Calculated properties

We ran LAK on r²SCAN geometries on an O atom (neighbours Ga at 1.87 Å (which has 4 O), Zn at 1.97 Å (4 O), Zn at 2.18 Å (3 O), In at 2.18 Å (4 O); 2.68 Å from the defect) at an O vacancy holding one H (charge 0; as H on metal; the missing O was bonded to 1 In and 3 Zn; nearest metals Zn at 1.7 Å, Zn at 1.9 Å, Zn at 2.6 Å, In at 2.7 Å and Ga at 3.2 Å) in InGaZnO₄ in the amorphous phase (remark: not checked against measurements; a learned potential made the glass; this form is never the stable one in HSE06) and found that its oxygen-17 isotropic hyperfine coupling (HFC) is -66.1 MHz, its smallest-magnitude ¹⁷O A-tensor principal component is -54.9 MHz, its oxygen-17 principal hyperfine parameter A of intermediate magnitude is -55.2 MHz and its ¹⁷O HFC tensor principal value of greatest magnitude is -88.2 MHz.